Computed values

| crystal | theory | remark | total-energy difference E − E_P63mc [meV atom⁻¹] |
|---|---|---|---|
| 3C-carborundum | LDA | doubtful: it includes the strain energy of another functional's geometry | 1.08 |